Calculated properties

- orthorhombic BaCu2HfTe4 in I222: DFT (r2SCAN) energy of formation -0.78 eV/atom
- hexagonal Y2C in P6_3/mmc: rSCAN (remark: doubtful: it includes the strain energy of another functional's geometry) energy of formation -0.44 eV/atom
- CaZrSb in P4/nmm: DFT (r2SCAN) energy of formation -0.93 eV/atom
- orthorhombic Hf2CrN3 in Immm: DFT (LDA) (remark: doubtful: it includes the strain energy of another functional's geometry) energy of formation -1.65 eV/atom
- monoclinic Ga2PAs in P2_1/m: PET-OMAD-S (machine-learned potential) energy of formation -0.22 eV/atom
- monoclinic AgAsCO in P2_1/m: r2SCAN+D3(BJ) energy of formation -0.05 eV/atom
- rhombohedral HgZn4Se2Te3 in R3m: hybrid DFT (HSE06) energy of formation -0.59 eV/atom
- orthorhombic ScRhPtPd in Pmmm: r2SCAN+SOC energy of formation -0.85 eV/atom